Simulation summary

Mo₂Sr₂NO₅ in P4/mmm by DFT-PBEsol -> K0 204 GPa
AlY₂Si in Amm2 by MACE-MPA-0 (machine-learned potential) -> K0 69 GPa
NiMoNb₂ in P4/mmm by DFT-PBEsol -> K0 216 GPa
PbCo₂Mg in P4/mmm by DFT-PBEsol -> K0 128 GPa
Cr3FeCo4 in P2/m by MEAM (force field) -> K0 190 GPa
ZnMg₄S₅ in R3m, with the lattice vectors of Mg₄ZnSe₅ by PET-OMAD-S (machine-learned potential) -> K0 32 GPa
Cd₃STe₂ in Imm2, with the lattice vectors of Hg₃STe₂ by DFT-PBEsol -> K0 43 GPa
VPtAl in P63/mmc, on the lattice of MnPtAl by MACE-MPA-0 (machine-learned potential) -> K0 136 GPa